AlMe2Cl adsorbed on bare monoclinic HfO2(-111), coverage 0.76 per nm², intact by r2SCAN+rVV10 → net Bader charge on the adsorbate 0.11 e, vacuum level shift on adsorption 0.11 eV
HCOOH on an a-Si₃N₄ slab with 4.3 NH₂ and 4.3 NH per nm², molecular adsorption, coverage 0.86 nm⁻² by r2SCAN+rVV10 (remark: one small patch, and a learned potential made the glass; the surface is metastable, as it has a lower form) → net Bader charge on the adsorbate -0.11 e, vacuum level shift on adsorption 0.56 eV
P2 adsorbed on the Si-terminated CoSi₂(111) surface by rev-vdW-DF2 (remark: some starts fell apart, so it may be short-lived) → net Bader charge on the adsorbate -0.81 e, work function change on adsorption (one adsorbate per 1.12 nm²) 0.11 eV, highest harmonic wavenumber of the adsorbate 307 cm-1
Mo(CO)5 adsorbed on Si-terminated hexagonal MoSi2(10-11) by rev-vdW-DF2 (remark: the surface itself rearranges) → net Bader charge on the adsorbate -2.92 e, work function change on adsorption (one adsorbate per 1.78 nm²) 0.05 eV, highest harmonic wavenumber of the adsorbate 2010 cm-1